Computed values

| compound | space group | system | method | net atomic charge of Sb from Bader analysis, defect charge state +4 [e] | net atomic charge of Sb from Bader analysis, defect charge state +3 [e] | net atomic charge of Sb from Bader analysis, defect charge state 0 [e] | net atomic charge of Sb from Bader analysis, defect charge state -1 [e] |
|---|---|---|---|---|---|---|---|
| ordered Mg0.25Zn0.75Se | P-43m | substitutional Sb impurity at the Se site, an ordered alloy | r2SCAN | 0.70 | 0.43 | -0.58 | -0.90 |